Simulation summary

DFT (r2SCAN) predicts that ThCl₃ (P6₃/m) has a volume of 26.9 Å³ per atom.
PBE0 predicts that Y2TiSiO7 (Cm) has a formation energy of -3.44 eV per atom.
r2SCAN+D4 predicts that GeH₃Cl (Cmc2₁) has a density of 2.29 g/cm³ and an energy above competing phases of 43 meV/atom.
at 0 K, r2SCAN gives Na₃WO₃N (Pmn2₁) a largest clamped Pockels coefficient r of 3.53 pm/V, a clamped n³r in the best direction of 17.7 pm/V and a largest clamped n³r over the permittivity along the field of 3.24 pm/V.
DFT (r2SCAN) predicts that Zr₆N (P-31m) has a volume of 20.7 Å³ per atom.
r2SCAN, from the optical spectrum gives CaMgAg (Pnma) a plasma energy of the free electrons of 4.78 eV.
a learned potential, on a structure that the potential relaxed and DFT didn't predicts that ErNb4C5 (C2/m) has a volume by a learned potential, on a structure that it relaxed and DFT didn't of 11.65 Å³ per atom, a formation energy by a learned potential, on a structure that it relaxed and DFT didn't of -0.663 eV per atom and an energy above rivals by a learned potential, on a structure that it relaxed and DFT didn't of -7 meV per atom.
the Wannier-Mott model (on r2SCAN's masses and permittivity) gives Cu2Ga2Te3S (Cm) a radius of the exciton by the Wannier-Mott model of 68.2 Å and a binding energy of the exciton by the Wannier-Mott model of 0.010 eV.